transition-state theory on r2SCAN+rVV10 predicts that the reaction Al(CH3)3(g) → Al(CH3)2* + CH3* (dissociative adsorption; Al(CH3)2 goes to the P atom and CH3 to the In atom) at two bonded surface atoms (bare In and bare P) on clean (110)-oriented InP surface (calculated in a cell of 1.47 square nanometers) (remark: this method missed its lab check on barriers) has a log10(kf/s⁻¹) at 400 °C starting from the adsorbed pre-reaction complex of 10.0, a log10(kf/s⁻¹) at 550 °C starting from the adsorbed pre-reaction complex of 10.6 and a log10(kf/s⁻¹) at 700 °C starting from the adsorbed pre-reaction complex of 11.1. RPBE//rev-vdW-DF2 gives the reaction Ir(cyclo[CCH2CH2CHCHCH2CH2CH])(Cp)* → Ir(Cp)* + cyclo[CCH2CH2CHCHCH2CH2CH]* on Ir(111) (remark: no saddle was found on the path) an Ea along the proposed path (from the adsorbed reactant) of 1.25 eV.